A Zn atom (bonded to 4 O; 2.78 Å from the defect) at an O vacancy holding one H (charge +1; as H on metal; the missing O was bonded to 1 Ga and 2 Zn; nearest metals Zn at 1.9 Å, Zn at 2.1 Å, Ga at 2.1 Å, Zn at 2.8 Å and In at 3.3 Å) in amorphous InGaZnO4 was studied in LAK on r2SCAN geometries (remark: such values missed their lab check; a learned potential made the glass; includes a lasting rearrangement of the glass), where its C_Q (e²qQ/h) of ⁶⁷Zn equals 8.5 MHz.